Simulation summary

| Compound | Symmetry | Method | Calculated band gap E_g [eV] |
|---|---|---|---|
| monoclinic AgAuCaGeS4 | C2, no. 5 | PBEsol | 0.34 |